1. InGaSc2N4 [R3m], -3% biaxial strain in the (0001) plane: PBE me* 0.23 mₑ